Simulation summary

| Formula | Symmetry | Method | Result |
|---|---|---|---|
| WIr<sub>5</sub>Ga<sub>4</sub> | P4/mmm | r2SCAN meta-GGA | interband ε2 (3 eV) 15; interband ε2 (5 eV) 9.2 |
| YMg<sub>4</sub>Zn<sub>2</sub> | P4<sub>2</sub>/mnm | r2SCAN meta-GGA | interband ε2 (3 eV) 11; interband ε2 (5 eV) 3.6 |
| MgPtCuAu | Pmmm | r2SCAN meta-GGA | interband ε2 (3 eV) 10; interband ε2 (5 eV) 5.7 |
| La2Ag2SnSi | P3m1 | r2SCAN meta-GGA | interband ε2 (0.5 eV) 7.0; interband ε2 (0.75 eV) 7.4; interband ε2 (1 eV) 21; interband ε2 (1.25 eV) 27; interband ε2 (1.5 eV) 41; interband ε2 (2 eV) 18 |
| Sr<sub>2</sub>AuSi | Amm2 | r2SCAN meta-GGA | interband ε2 (3 eV) 8.7; interband ε2 (5 eV) 4.7 |
| La<sub>2</sub>Ga<sub>3</sub> | Cmcm | r2SCAN meta-GGA | interband ε2 (0.5 eV) 47; interband ε2 (0.75 eV) 35; interband ε2 (1 eV) 28; interband ε2 (1.25 eV) 19; interband ε2 (1.5 eV) 19; interband ε2 (2 eV) 19 |
| FeRh<sub>5</sub>Zn<sub>4</sub> | P4/mmm | r2SCAN meta-GGA | interband ε2 (3 eV) 14; interband ε2 (5 eV) 5.0 |
| Sr<sub>2</sub>PtCu<sub>3</sub> | Pmm2 | r2SCAN meta-GGA | interband ε2 (3 eV) 9.5; interband ε2 (5 eV) 4.1 |
| LaYGaAl | F-43m | r2SCAN meta-GGA | interband ε2 (0.5 eV) 3.0; interband ε2 (0.75 eV) 17; interband ε2 (1 eV) 27; interband ε2 (1.25 eV) 41; interband ε2 (1.5 eV) 49; interband ε2 (2 eV) 27 |
| BaAu<sub>9</sub>Sb<sub>2</sub> | R-3m | r2SCAN meta-GGA | interband ε2 (3 eV) 9.8; interband ε2 (5 eV) 5.1 |
| MnNi2AgN | P4/mmm | r2SCAN meta-GGA | interband ε2 (3 eV) 10; interband ε2 (5 eV) 9.2 |
| Zr<sub>3</sub>Ni<sub>20</sub>B<sub>6</sub> | Fm-3m | r2SCAN meta-GGA | interband ε2 (3 eV) 15; interband ε2 (5 eV) 7.5 |
| ScPdAu<sub>6</sub> | C2/m | r2SCAN meta-GGA | interband ε2 (3 eV) 15; interband ε2 (5 eV) 6.6 |
| HfVMn4 | R3m | r2SCAN meta-GGA | interband ε2 (0.5 eV) 48; interband ε2 (0.75 eV) 33; interband ε2 (1 eV) 29; interband ε2 (1.25 eV) 27; interband ε2 (1.5 eV) 26; interband ε2 (2 eV) 28 |
| Sc<sub>2</sub>MgAu<sub>2</sub>Zn<sub>2</sub>Al | P-4m2 | r2SCAN meta-GGA | interband ε2 (3 eV) 13; interband ε2 (5 eV) 8.0 |
| AgAu2Zn8 | Immm | r2SCAN meta-GGA | interband ε2 (3 eV) 14; interband ε2 (5 eV) 2.4 |